Computed values

Task: estimate the HSE06 result for a slab cut parallel to the (11-20) plane of ScPdSi (about 11 Å thick (on the ordered crystal's own axes), with Ag for the outermost Pd).
Answer: calculated band gap 0.0 eV

Task: estimate the PBEsol result for a neutral Fe-on-Nb antisite (Fe_Nb) in a sheet of FeNb2S6 (27-atom cell, from the pure elements).
Answer: defect formation energy 3.2 eV

Q: What does r²SCAN give for a Li-for-Zn substitution (Li_Zn) (next to 6 La and 3 Mg) in MgLaZn (P31m) (1 in 9)?
A: The density of states within about 0.4 eV of the Fermi level is 0.808 states/eV per atom.

Q: What does PBEsol give for BaSrTi2Sn4O12 (I4mm) (remark: doubtful)?
A: The mean electron mass is 0.73 m_e.